Simulation summary

rhombohedral CdZrN2 (R-3m)
functional: PBEsol
remark: doubtful
hole conductivity effective mass (directional harmonic mean): 0.602 m0

tetragonal CaPtGeSi2 (I4mm)
functional: MS2
density of states N(E) averaged over approximately E_F ± 0.2 eV: 0.273 states/eV per atom

Ti3MnFe2 (P4/mmm)
functional: PET-OMat-S (machine-learned potential)
frequency of the lowest Γ-point optical mode (negative values denote imaginary frequencies): 112.8 cm^-1

tetragonal HfV2N (P4/nmm)
functional: PET-OMat-S (machine-learned potential)
volume per atom: 13 Å3/atom

trigonal SrYPt2Ga2 (P-3m1)
functional: PBEsol
volume per atom: 21 Å3/atom

cubic Ti2NbIn (Fm-3m)
functional: PBEsol
frequency of the lowest Γ-point optical mode (negative values denote imaginary frequencies): 159.9 cm^-1
electron-phonon coupling parameter: 0.397
electron mean free path at 300 K: 4.040 nm

monoclinic MgSnO3 (P2_1/m), +3% (001) biaxial strain
functional: optB88-vdW
volume per atom: 14 Å3/atom

CdI2-type TiTe2, under +3% shear between [1-100] and [11-20]
functional: LDA
remark: without LO-TO splitting
highest Γ-point phonon frequency: 278 cm^-1

cubic Ni2PbO4 (Fd-3m)
functional: PBEsol+SOC
density of states N(E) averaged over approximately E_F ± 0.4 eV: 0.535 states/eV per atom
highest spin moment of any atom: 1.200 μ_B
largest absolute orbital contribution to an atom's magnetic moment: 0.108 μ_B

Zr2CuAs3 (P-4m2)
functional: BEEF-vdW
calculated E_g: 0.0 eV

GdBr2I (Cmcm)
functional: PBEsol
net spin moment: 1.8 μ_B/atom

tetragonal BeCd4S5 (I-4), pressure: 0.5 GPa
functional: r2SCAN
a: 8.899 Å
cell length c: 5.678 Å
density: 4.572 g/cc
mean nearest-neighbour distance: 2.327 Å
shortest Be nearest-neighbour distance: 2.131 Å
first-shell Be bond distance (max.): 2.131 Å

TiMoSi2C4 (P3m1), at 12 GPa
functional: HSE06
frequency of the lowest Γ-point optical mode (negative values denote imaginary frequencies): 104.6 cm^-1

hexagonal W3MoSe8 (P-6m2), with the lattice vectors of W3MoS8
functional: rVV10
frequency of the lowest Γ-point optical mode (negative values denote imaginary frequencies): 26.20 cm^-1

rhombohedral RbN3 (R-3m)
functional: GW (G0W0@HSE06)
calculated E_g: 7.1 eV

HfIr7 (Fm-3m)
functional: rVV10
density of states N(E) averaged over approximately E_F ± 0.2 eV: 0.800 states/eV per atom